Calculated properties

BiSc₂AlN₄ [Pmmm, no. 47] was studied in r2SCAN+SOC, where its volume equals 12.0 Å³/atom.

Within PBEsol, BaIn2TeSe3 [C2] is found to have a lowest optical phonon at the zone centre (negative if imaginary) of 29.59 cm⁻¹, a mean electronic relative permittivity of 7.457 and a long-wavelength refractive index (mean over directions) of 2.731.

In4AlAsSb4 [R3m] was studied in PET-MAD-S 1.6+D3(BJ) (machine-learned potential), where its lowest optical phonon at the zone centre (negative if imaginary) equals 26.84 cm⁻¹, its mean lattice thermal conductivity at 300 K equals 10.38 W/(m K), its lattice thermal conductivity across the c axis at 300 K equals 11.31 W/(m K), its lattice thermal conductivity along the c axis at 300 K equals 8.523 W/(m K) and its mean lattice thermal conductivity at 300 K with a single isotope of each element equals 10.44 W/(m K).

Cs2AgAuTe2 [P-6m2] was studied in PET-OMat-S+D3(BJ) (machine-learned potential), where its bulk modulus equals 28 GPa.

Pt₅In [P-62m, no. 189] (under biaxial strain of +1.6% in the (0001) plane, other dimensions fixed) was studied in mBEEF, where its density of states within about 0.2 eV of the Fermi level equals 1.104 states/eV per atom, its energy relative to the unstrained cell equals 11.93 meV/atom and its mean in-plane stress, positive in tension equals 7.284 GPa.

AlNiP [P-6m2, no. 187] was studied in HSE06, where its volume equals 13.2 Å³/atom.

Within vdW-DF-cx, Sr₂SCl₂ [R-3m, no. 166] is found to have a formation energy of -2.63 eV/atom.

Within r2SCAN, HfPtNiIn [F-43m, no. 216] is found to have a volume of 16.6 Å³/atom.

Within GW (G₀W₀@r2SCAN), hafnium disulfide [R-3m, no. 166] is found to have a calculated smallest direct gap of 3.366 eV.

Within PBEsol, Fe₂Pd₃Ni [C2/m, no. 12] is found to have a volume of 13.0 Å³/atom.

Ba₂Ag₂Al [Immm, no. 71] was studied in r2SCAN+SOC, where its volume equals 30.6 Å³/atom.

LiLa₂C₃O₉F [P-6m2, no. 187] was studied in HSE06+BSE (remark: doubtful), where its binding energy of the lowest direct exciton equals 1.359 eV and its refractive index at 589 nm with excitons equals 1.768.

Within PET-OMat-S+D3(BJ) (machine-learned potential), ordered Li₃Sb₀.₂₅As₀.₇₅ [Pm-3m, no. 221] is found to have a shear modulus (Hill average) of 36.48 GPa, a Young's modulus (Hill average) of 85.46 GPa, a highest zone-centre vibration of the computed cell of 491.4 cm⁻¹, an energy of mixing from Li3Sb and Li3As in the Fm-3m structure of 10.53 meV/atom, a Poisson's ratio (Hill average) of 0.171 and a longitudinal speed of sound in a polycrystal of 5.337 km/s.

Within PBEsol, ordered Ga₀.₂₅Al₀.₇₅P [P3m1, no. 156] is found to have a calculated smallest direct gap of 1.829 eV.

Sc3PTe2 [I4/mmm] was studied in HSE06, where its bulk modulus equals 65 GPa.

Na₂YSbO₄ [P2/m, no. 10] was studied in optB86b-vdW, where its volume equals 14.0 Å³/atom.

Within MACE-MPA-0 (machine-learned potential), Ti₂VMoN₂ [Imm2, no. 44] is found to have a shear modulus (Hill average) of 78.97 GPa, a Young's modulus (Hill average) of 209.4 GPa, a Poisson's ratio (Hill average) of 0.326, a longitudinal speed of sound in a polycrystal of 6.954 km/s, a transverse speed of sound in a polycrystal of 3.535 km/s and an elastic Debye temperature of 517.3 K.

Within PBEsol, K₄Pt₂Se₃S [C2, no. 5] is found to have a mean electronic relative permittivity of 6.087 and a long-wavelength refractive index (mean over directions) of 2.467.

Within r2SCAN+D3(BJ)-ATM, ordered Nb₂Te₀.₂₅Se₀.₇₅ [I4mm, no. 107] is found to have a density of states within about 0.4 eV of the Fermi level of 0.560 states/eV per atom and an energy of mixing from Nb2Se and Nb2Te in the P4/nmm structure of 1.580 meV/atom.

Within MGGAC, LiAgSe [Cmme, no. 67] is found to have a calculated smallest direct gap of 2.928 eV.

Within WC, KNaZn₂Sb₂ [P-3m1, no. 164] is found to have an electron effective mass of 0.06 m_e.

Within r2SCAN, SrFe2S4 [I4/m] (on the lattice of BaFe2S4) (remark: without LO-TO splitting) is found to have a highest zone-center phonon of 401 cm-1.

Cu3AlS4 [I-42m] (+0.75% uniaxial strain along [001]) was studied in HISS, where its calculated band gap equals 0.00 eV.

Within PBEsol, bismuth dioxide [C2/c, no. 15] is found to have a formation energy of -1.06 eV/atom.

Within r2SCAN+D4, MgZnIn [F-43m, no. 216] is found to have a volume of 21.3 Å³/atom.

Within HSE06, BaMn₂Bi₂ [I4/mmm, no. 139] is found to have a calculated band gap of 0.68 eV.

ZrTiPt₂Si₂ [P-4m2, no. 115] (under biaxial strain of -4.5% in the (001) plane, other dimensions fixed) was studied in PBEsol, where its energy relative to the unstrained cell equals 96.16 meV/atom and its mean in-plane stress, positive in tension equals -21.32 GPa.

AgZrRuRh [F-43m, no. 216] was studied in LDA, where its volume equals 15.5 Å³/atom.

Within r2SCAN+D3(BJ), AlLa2 [P4/mmm] is found to have a formation energy of -0.23 eV/atom.

MgCdZn₂Se₂S₂ [C2, no. 5] was studied in HISS, where its calculated smallest direct gap equals 3.244 eV.

AlB₂N₃ [I-4m2, no. 119] was studied in r2SCAN, where its lattice constant a equals 2.713 Å, its lattice constant c equals 11.89 Å, its density equals 3.440 g/cm³, its mean distance to the nearest neighbour equals 1.649 Å, its shortest distance from N to its first shell of neighbours equals 1.613 Å and its longest distance from N to its first shell of neighbours equals 1.620 Å.

rock-salt chromium monocarbide ((110) in-plane biaxial strain of -1.6%) was studied in HSE06 (remark: without LO-TO splitting), where its highest zone-center phonon equals 498 cm-1.